{"formula": "YScIn₂N₄", "sg": "R3̄m", "xc": "MACE-MPA-0 (machine-learned potential)", "average volume per atom [Å^3/atom]": 13.1}
{"formula": "Ag₄CaSb₂", "sg": "R3̄m", "xc": "DFT-PBEsol", "average volume per atom [Å^3/atom]": 21.3}